DFT results

At the r2SCAN+rVV10 level, the reaction Si-O + H2 → Si-H + H-O of one molecule with one Si-O bond in amorphous silicon oxycarbide with 9% C and no H (modelled as Si42C10O64) (at one 1.68 Å bond picked for a low product, with the attacked Si bonded to 3 O and 1 C, and the leaving O to 2 Si at an angle of 125° to the bond, with the molecule beside it, before it reacts) (remark: the glass is a bond-switching model) shows a distance between the attacked Si and the leaving O of 1.68 Å, an internuclear distance r between the target silicon and the molecule's hydrogen atom that attacks it of 3.93 Å, a H–H separation between the attacking and transferring atoms of the molecule of 0.75 Å and an interatomic distance between the departing O and the migrating H of 2.89 Å. According to r2SCAN+rVV10, the reaction Si-O + HCl → Si-Cl + H-O of one molecule with one Si-O bond in porous carbon-doped oxide (SiCOH) with a methyl-to-silicon ratio of 2:3 (Si27C18O45H54 supercell) (at one 1.62 Å bond picked as typical, with the attacked Si bonded to 3 O and 1 C, and the leaving O to 2 Si at an angle of 150° to the bond, with the molecule beside it, before it reacts) (remark: the glass is a bond-switching model) has a distance between the attacked Si and the leaving O of 1.62 Å, a Si–Cl_mol distance at the attacked Si of 5.05 Å, a distance between the attacking molecule's chlorine and the transferring hydrogen of 1.30 Å and an interatomic distance between the departing O and the migrating H of 4.40 Å. At the r2SCAN+rVV10 level, the reaction Si-O + H2O → Si-OH + H-O of one molecule with one Si-O bond in SiO2 (amorphous, Si:OH = 6:1, model formula Si36O75H6) (at one 1.62 Å bond picked as typical, with the attacked Si bonded to 4 O, and the leaving O to 2 Si at an angle of 142° to the bond, in the product) (remark: the glass is a bond-switching model) shows a distance between the attacked Si and the leaving O of 3.02 Å, a Si–O_mol distance at the attacked Si of 1.63 Å, a distance between the attacking molecule's oxygen and the transferring hydrogen of 1.64 Å and an interatomic distance between the departing O and the migrating H of 0.99 Å. According to r2SCAN+rVV10, the reaction Si-O + NH3 → Si-NH2 + H-O of one molecule with one Si-O bond in amorphous fluorinated silicon oxide (SiOF) with 7 at.% fluorine (simulation cell Si36F8O68) (at one 1.62 Å bond picked as typical, with the attacked Si bonded to 4 O, and the leaving O to 2 Si at an angle of 141° to the bond, in the product) (remark: the glass is a bond-switching model) has a distance between the attacked Si and the leaving O of 3.36 Å, a Si–N_mol distance at the attacked Si of 1.72 Å, a distance between the attacking molecule's nitrogen and the transferring hydrogen of 1.71 Å and an interatomic distance between the departing O and the migrating H of 1.00 Å. According to r2SCAN+rVV10, the reaction Si-O + H2O → Si-OH + H-O of one molecule with one Si-O bond in amorphous SiOCN containing 11 atomic percent hydrogen (modeled as Si40O40N18C10H14) (at one 1.68 Å bond picked for a low transition state, with the attacked Si bonded to 2 O and 2 C, and the leaving O to 2 Si at an angle of 133° to the bond, with the molecule beside it, before it reacts) (remark: the glass is a bond-switching model) has a distance between the attacked Si and the leaving O of 1.70 Å, a Si–O_mol distance at the attacked Si of 1.98 Å, a distance between the attacking molecule's oxygen and the transferring hydrogen of 0.97 Å and an interatomic distance between the departing O and the migrating H of 2.71 Å. At the r2SCAN+rVV10 level, the reaction Si-O + H2 → Si-H + H-O of one molecule with one Si-O bond in low-k organosilicate glass (SiCOH) with a 1:1 CH3:Si ratio (Si22C22O33H66 supercell) (at one 1.64 Å bond picked for a low transition state, with the attacked Si bonded to 2 O and 2 C, and the leaving O to 2 Si at an angle of 137° to the bond, in the product) (remark: the glass is a bond-switching model) shows a distance between the attacked Si and the leaving O of 3.27 Å, an internuclear distance r between the target silicon and the molecule's hydrogen atom that attacks it of 1.48 Å, a H–H separation between the attacking and transferring atoms of the molecule of 2.47 Å and an interatomic distance between the departing O and the migrating H of 0.98 Å. According to r2SCAN+rVV10, the reaction Si-O + H2O → Si-OH + H-O of one molecule with one Si-O bond in vitreous Si2N2O (at one 1.64 Å bond picked as typical, with the attacked Si bonded to 1 O and 3 N, and the leaving O to 2 Si at an angle of 128° to the bond, with the molecule beside it, before it reacts) (remark: a learned potential made the glass) has a distance between the attacked Si and the leaving O of 1.63 Å, a Si–O_mol distance at the attacked Si of 3.19 Å, a distance between the attacking molecule's oxygen and the transferring hydrogen of 0.97 Å and an interatomic distance between the departing O and the migrating H of 2.24 Å. According to r2SCAN+rVV10, the reaction Si-O + H2O → Si-OH + H-O of one molecule with one Si-O bond in methylated silica glass (SiCOH) with three Si atoms per methyl group (simulation cell Si30C10O55H30) (at one 1.64 Å bond picked for a low transition state, with the attacked Si bonded to 3 O and 1 C, and the leaving O to 2 Si at an angle of 124° to the bond, in the product) (remark: the glass is a bond-switching model) has a distance between the attacked Si and the leaving O of 3.30 Å, a Si–O_mol distance at the attacked Si of 1.64 Å, a distance between the attacking molecule's oxygen and the transferring hydrogen of 1.75 Å and an interatomic distance between the departing O and the migrating H of 0.98 Å. At the r2SCAN+rVV10 level, the reaction Si-O + HCl → Si-Cl + H-O of one molecule with one Si-O bond in organosilicate glass (SiCOH) with 25% of its bridges as Si-CH2-Si (Si32C16O48H32 model) (at one 1.62 Å bond picked as typical, with the attacked Si bonded to 3 O and 1 C, and the leaving O to 2 Si at an angle of 142° to the bond, in the product) (remark: the glass is a bond-switching model; the attacked bond doesn't fully break) shows a distance between the attacked Si and the leaving O of 1.79 Å, a Si–Cl_mol distance at the attacked Si of 2.31 Å, a distance between the attacking molecule's chlorine and the transferring hydrogen of 3.71 Å and an interatomic distance between the departing O and the migrating H of 1.01 Å. According to r2SCAN+rVV10, the reaction Si-O + H2O → Si-OH + H-O of one molecule with one Si-O bond in phosphosilicate glass with one P to eight Si (modelled as Si32P4O74) (at one 1.65 Å bond picked for a low product, with the attacked Si bonded to 4 O, and the leaving O to 1 P and 1 Si at an angle of 130° to the bond, with the molecule beside it, before it reacts) (remark: the glass is a bond-switching model) has a distance between the attacked Si and the leaving O of 1.65 Å, a Si–O_mol distance at the attacked Si of 3.71 Å, a distance between the attacking molecule's oxygen and the transferring hydrogen of 0.97 Å and an interatomic distance between the departing O and the migrating H of 3.21 Å. According to r2SCAN+rVV10, the reaction Si-O + HBr → Si-Br + H-O of one molecule with one Si-O bond in vitreous SiO2 (at one 1.63 Å bond picked for a low transition state, with the attacked Si bonded to 4 O, and the leaving O to 2 Si at an angle of 122° to the bond, in the product) (remark: a learned potential made the glass) has a distance between the attacked Si and the leaving O of 3.28 Å, a Si–Br_mol distance at the attacked Si of 2.24 Å, a distance between the attacking molecule's bromine and the transferring hydrogen of 2.59 Å and an interatomic distance between the departing O and the migrating H of 0.97 Å. According to r2SCAN+rVV10, the reaction Si-O + HF → Si-F + H-O of one molecule with one Si-O bond in amorphous Hf2Si2O5N2 (at one 1.63 Å bond picked as typical, with the attacked Si bonded to 1 O and 3 N, and the leaving O to 2 Si at an angle of 132° to the bond, in the product) (remark: a learned potential made the glass; the molecule splits at another bond first; the attacked bond doesn't fully break) has a distance between the attacked Si and the leaving O of 1.80 Å, a Si–F_mol distance at the attacked Si of 1.67 Å, a distance between the attacking molecule's fluorine and the transferring hydrogen of 3.11 Å and an interatomic distance between the departing O and the migrating H of 1.02 Å. At the r2SCAN+rVV10 level, the reaction Si-O + H2 → Si-H + H-O of one molecule with one Si-O bond in BPSG with an atomic ratio B:P:Si = 3:2:14 (modeled as Si28B6P4O75) (at one 1.62 Å bond picked as typical, with the attacked Si bonded to 4 O, and the leaving O to 2 Si at an angle of 136° to the bond, with the molecule beside it, before it reacts) (remark: the glass is a bond-switching model) shows a distance between the attacked Si and the leaving O of 1.62 Å, an internuclear distance r between the target silicon and the molecule's hydrogen atom that attacks it of 3.13 Å, a H–H separation between the attacking and transferring atoms of the molecule of 0.74 Å and an interatomic distance between the departing O and the migrating H of 3.04 Å. At the r2SCAN+rVV10 level, the reaction Si-O + H2O → Si-OH + H-O of one molecule with one Si-O bond in amorphous Y2Si2O7 (at one 1.66 Å bond picked as typical, with the attacked Si bonded to 4 O, and the leaving O to 1 Si and 2 Y at angles of 99° and 126° to the bond, at the transition state) (remark: a learned potential made the glass; other bonds change too; a higher saddle may lie on the way) shows a distance between the attacked Si and the leaving O of 2.45 Å, a Si–O_mol distance at the attacked Si of 1.80 Å, a distance between the attacking molecule's oxygen and the transferring hydrogen of 2.48 Å and an interatomic distance between the departing O and the migrating H of 0.99 Å.